[PBEsol] AuSn2 (Pbca): ΔHf = -0.18 eV atom⁻¹ [experimental value: formation enthalpy = -10.14 kcal/mol (298.15 K)]